DFT results

## La3CoSn [Pm-3m]
mBEEF results
formation energy: -0.53 eV per atom

## CaFeO2 [P4/mmm], with the lattice vectors of CaCuO2
OFR2 results
density of electronic states g(E) within roughly 0.2 eV on either side of the Fermi level: 0.434 states/eV per atom
mean magnitude of the group velocity on the Fermi surface: 3.697 10⁵ m/s
electron spin polarization in an energy window around EF: -63.01 %
maximum atom-resolved spin moment: 2.848 μB

## GaAl2As3 [C222], on the lattice of GaAl2P3
mBJ results
calculated minimum direct band gap: 1.971 eV

## Ba3Sc4O9 [R-3]
M06-SX results
calculated energy band gap: 5.52 eV

## KNaLiVTe4 [I-4]
r2SCAN+D3(BJ) results
remark: without LO-TO splitting
highest phonon wavenumber at q = 0 (without LO–TO splitting): 314 cm⁻¹

## Ga3BP4 [R3m], -1% [0001] uniaxial strain
GW (G0W0@HSE06) results
calculated minimum direct band gap: 1.800 eV

## Mg2SO [Cmmm]
r²SCAN results
maximum phonon frequency at Γ (simulation cell): 549.1 cm⁻¹
excess enthalpy over a mechanical mixture of P42/mnm MgS and P42/mnm MgO: 73.84 meV atom⁻¹

## SiGe4C [I-4m2], at 3 GPa
LDA results
cell volume per atom: 17.1 Å3/atom

## Sr2LaNi [P4mm]
vdW-DF-cx results
cell volume per atom: 32.3 Å3/atom

## WCoGe [P63mc]
HSE12s+SOC results
density of electronic states g(E) within roughly 0.2 eV on either side of the Fermi level: 0.423 states/eV per atom

## LuAl2GaN4 [Pmm2]
PET-MAD-S 1.6 (machine-learned potential) results
K0: 180 GPa

## RbKBaSrBr6 [R3]
LDA results
remark: doubtful: it relaxed to a cell whose proportions differ from the given one's by over 8%
harmonic average of the effective mass of holes over crystal directions: 1.006 m_e

## BaCaPtO3 [C2/m]
vdW-DF2 results
harmonic average of the effective mass of holes over crystal directions: 2.010 m_e

## LuTi2Al2Ga2 [Imm2]
HSE06 results
density of electronic states g(E) within roughly 0.4 eV on either side of the Fermi level: 0.576 states/eV per atom
maximum phonon frequency at Γ (simulation cell): 377.8 cm⁻¹
excess enthalpy over a mechanical mixture of I4/mmm LuTi2Ga4 and I4/mmm LuTi2Al4: -1.572 meV atom⁻¹

## Ga3P2Sb [P3m1]
PBEsol results
minimum optical phonon frequency ω_min at the Γ point (imaginary modes negative): 48.29 cm⁻¹
average lattice thermal conductivity at 300 K: 20.93 W/mK
κL perpendicular to c at 300 K: 23.70 W/mK
c-axis phonon thermal conductivity κph at T = 300 K: 15.39 W/mK
mean phonon thermal conductivity κph at 300 K, excluding phonon-isotope scattering: 21.58 W/mK

## Ge8SSe3Te4 [R-3m]
HSE06 results
calculated energy band gap: 0.46 eV

## Ir2Rh2Cu [Cm]
r²SCAN results
cell volume per atom: 13.5 Å3/atom

## BiTeF [P63mc]
DD-PBE0 results
calculated energy band gap: 1.82 eV

## TiNb2C2 [Immm]
PBEsol results
density of electronic states g(E) within roughly 0.2 eV on either side of the Fermi level: 0.476 states/eV per atom

## LuAl [Pm-3m], +1.6% uniaxial strain along [001]
PBEsol results
minimum optical phonon frequency ω_min at the Γ point (imaginary modes negative): 241.6 cm⁻¹

## Ag2B2SeTe3 [C2], biaxially strained by -1.5% in the (001) plane
LDA results
energy relative to the unstrained structure: 3.493 meV atom⁻¹
mean in-plane normal stress in the tension-positive convention: -1.734 GPa

## AlSbO4 [Cmcm]
GW (G0W0@HSE06) results
calculated minimum direct band gap: 4.222 eV

## Ca3Zn2Ga [P4/mmm], biaxially strained by +1% in the (100) plane
LDA results
density of electronic states g(E) within roughly 0.2 eV on either side of the Fermi level: 0.555 states/eV per atom

## ErNbSi [P4/nmm]
PET-OMat-S (machine-learned potential) results
minimum optical phonon frequency ω_min at the Γ point (imaginary modes negative): 91.13 cm⁻¹